First-principles data

cubic Co [Fm3̄m], interstitial C-C pair, 108-atom host supercell | r2SCAN meta-GGA (remark: not checked against measurements; r2SCAN overstates cobalt's moment) | binding energy (of the most stable configuration found, positive if they attract): 0.158 eV